Computed values

When a Ga atom (neighbours O at 1.74, 1.76 and 1.78 Å; nearest metal Ga at 3.07 Å; 2.49 Å from the defect) at an O vacancy (charge +2; the missing O was bonded to 1 In, 1 Ga and 1 Zn; nearest metals Zn at 2.2 Å, Ga at 2.5 Å, In at 2.7 Å, Ga at 3.2 Å and In at 3.4 Å) in amorphous InGaZnO4 (cooled at 3 K/ps) is calculated with r²SCAN (remark: such values missed their lab check; a learned potential made the glass), the ⁷¹Ga quadrupole coupling constant (C_Q) is 65.8 MHz and the asymmetry parameter η of the electric field gradient tensor is 0.21.
We ran r²SCAN on a Ga atom (bonded to 4 O; to 5 O without the defect; 2.86 Å from the defect) at an O vacancy (charge +2; the missing O was bonded to 1 Ga and 3 Zn; nearest metals Zn at 2.1 Å, Zn at 2.4 Å, Ga at 2.5 Å, Ga at 2.9 Å and Zn at 3.2 Å) in a-InGaZnO (In:Ga:Zn = 1:3:6) (remark: such values missed their lab check; a learned potential made the glass; the structure isn't a minimum in HSE06; includes a lasting rearrangement of the glass) and found that its ⁷¹Ga quadrupole coupling constant (C_Q) is -20.9 MHz and its asymmetry parameter η of the electric field gradient tensor is 0.88.
We ran LAK on r²SCAN geometries on a Ga atom (bonded to 4 O at 1.82 to 1.85 Å) in gallium zinc oxide (amorphous, 5 Ga per 1 Zn) (non-defective cell, melt-quench realization 1) (remark: such values missed their lab check; a learned potential made the glass) and found that its ⁷¹Ga quadrupole coupling constant (C_Q) is 17.0 MHz.
When a Ga atom (bonded to 4 O; 3.08 Å from the defect) at interstitial H (charge -1; as a hydroxyl; nearest metals Zn at 2.3 Å, Ga at 2.4 Å, Zn at 2.9 Å, In at 2.9 Å and Ga at 3.0 Å) in a-InGaZnO (In:Ga:Zn = 1:2:1) is calculated with HSE06 on r²SCAN geometries (remark: such values missed their lab check; a learned potential made the glass; metals trap two of the electrons, and in HSE06 such forms are almost never as stable as charge +1; includes a lasting rearrangement of the glass), the ⁷¹Ga quadrupole coupling constant (C_Q) is -18.5 MHz.